When orthorhombic Sr8Pd3Ag2 [Cmmm] is calculated with r2SCAN meta-GGA, the number of electrons in occupied 4d states per Pd atom is 9.7, the Pd 4d-band center vs. E_F (occupied states) is -2.77 eV, the number of electrons in occupied 4d states per Ag atom is 9.9 and the Ag 4d-band center vs. E_F (occupied states) is -5.14 eV.
When Ca2GaSn [Amm2] is calculated with r2SCAN meta-GGA, the number of electrons in occupied 4s states per Ga atom is 1.5, the Ga 4s-band center vs. E_F (occupied states) is -5.81 eV, the number of electrons in occupied 4p states per Ga atom is 2.9, the Ga 4p-band center vs. E_F (occupied states) is -1.65 eV, the number of electrons in occupied 5s states per Sn atom is 1.5 and the Sn 5s-band center vs. E_F (occupied states) is -7.15 eV.
We ran r²SCAN+rVV10 on Mg2Ga2Se5 [P-3m1] and found that its number of electrons in occupied 4s states per Ga atom is 1.0, its DOS-weighted average of E − E_VBM over occupied Ga 4s states is -7.55 eV, its number of electrons in occupied 4p states per Ga atom is 1.7, its number of electrons in occupied 4p states per Se atom is 4.8 and its DOS-weighted average of E − E_VBM over occupied Se 4p states is -2.52 eV.
When hexagonal Ag8Cr3O12I2 [P63/m] is calculated with r2SCAN meta-GGA, the number of electrons in occupied 4d states per Ag atom is 9.8, the DOS-weighted average of E − E_VBM over occupied Ag 4d states is -2.31 eV, the number of electrons in occupied 3d states per Cr atom is 3.9, the DOS-weighted average of E − E_VBM over occupied Cr 3d states is -4.77 eV, the number of electrons in occupied 5p states per I atom is 5.3 and the DOS-weighted average of E − E_VBM over occupied I 5p states is -2.51 eV.
We ran r²SCAN+rVV10 on C8H6F3N5O2 [P-1] and found that its number of electrons in occupied 2p states per C atom is 2.4, its DOS-weighted average of E − E_VBM over occupied C 2p states is -5.19 eV, its number of electrons in occupied 1s states per H atom is 0.6, its DOS-weighted average of E − E_VBM over occupied H 1s states is -6.27 eV, its number of electrons in occupied 2p states per O atom is 4.7 and its DOS-weighted average of E − E_VBM over occupied O 2p states is -2.45 eV.
When Cs2ThCl4F2 [C2/m] is calculated with r²SCAN+rVV10, the number of electrons in occupied 5p states per Cs atom is 6.0, the DOS-weighted average of E − E_VBM over occupied Cs 5p states is -5.50 eV, the number of electrons in occupied 6d states per Th atom is 1.4, the DOS-weighted average of E − E_VBM over occupied Th 6d states is -2.08 eV, the number of electrons in occupied 5f states per Th atom is 0.6 and the DOS-weighted average of E − E_VBM over occupied Th 5f states is -1.42 eV.
When monoclinic Ti2Pd3Sb [C2/m] is calculated with r2SCAN meta-GGA, the number of electrons in occupied 5p states per Sb atom is 3.6 and the Sb 5p-band center vs. E_F (occupied states) is -4.43 eV.
When ScInTe3 [Cmc21] is calculated with r²SCAN+rVV10, the number of electrons in occupied 3d states per Sc atom is 1.6, the DOS-weighted average of E − E_VBM over occupied Sc 3d states is -2.27 eV, the number of electrons in occupied 5s states per In atom is 1.1, the DOS-weighted average of E − E_VBM over occupied In 5s states is -6.21 eV, the number of electrons in occupied 5p states per In atom is 1.8 and the number of electrons in occupied 5s states per Te atom is 1.8.